crystal  symmetry  theory  electron density of states mass [m_e]  effective density of conduction states at 300 K [per cm³]  distance to the next conduction band [eV]  hole mass [m_e]  hole density of states mass [m_e]  effective density of valence states at 300 K [per cm³]
RbCu2H3  Cmcm  r2SCAN  1.0  2.7e+19  0.00  1.5  9.0  6.8e+20